At the r2SCAN meta-GGA level, tetragonal SrIr4In8 [I4/mmm, No. 139] shows an ε_2 at 0.5 eV excluding the intraband (Drude) term of 95, an ε_2 at 0.75 eV excluding the intraband (Drude) term of 57, an ε_2 at 1 eV excluding the intraband (Drude) term of 33, an ε_2 at 1.25 eV excluding the intraband (Drude) term of 18, an ε_2 at 1.5 eV excluding the intraband (Drude) term of 12 and an ε_2 at 2 eV excluding the intraband (Drude) term of 7.7.
At the r2SCAN meta-GGA level, orthorhombic Y2Ga3Al3 [Pmmm, No. 47] shows an ε_2 at 0.5 eV excluding the intraband (Drude) term of 29, an ε_2 at 0.75 eV excluding the intraband (Drude) term of 12, an ε_2 at 1 eV excluding the intraband (Drude) term of 13, an ε_2 at 1.25 eV excluding the intraband (Drude) term of 18, an ε_2 at 1.5 eV excluding the intraband (Drude) term of 30 and an ε_2 at 2 eV excluding the intraband (Drude) term of 43.
At the r2SCAN meta-GGA level, NaLaPd2In4 [Amm2] shows an ε_2 at 0.5 eV excluding the intraband (Drude) term of 72, an ε_2 at 0.75 eV excluding the intraband (Drude) term of 51, an ε_2 at 1 eV excluding the intraband (Drude) term of 35, an ε_2 at 1.25 eV excluding the intraband (Drude) term of 29, an ε_2 at 1.5 eV excluding the intraband (Drude) term of 23 and an ε_2 at 2 eV excluding the intraband (Drude) term of 17.
At the r2SCAN meta-GGA level, Ca2LaPd9 [R-3m] shows an ε_2 at 0.5 eV excluding the intraband (Drude) term of 56, an ε_2 at 0.75 eV excluding the intraband (Drude) term of 33, an ε_2 at 1 eV excluding the intraband (Drude) term of 45, an ε_2 at 1.25 eV excluding the intraband (Drude) term of 33, an ε_2 at 1.5 eV excluding the intraband (Drude) term of 30 and an ε_2 at 2 eV excluding the intraband (Drude) term of 20.